{"formula": "LaHgHfSb3", "sg": "P21/m", "xc": "MACE-MPA-0 (machine-learned potential)", "remark": "without LO-TO splitting", "highest zone-center phonon frequency [cm-1]": 136}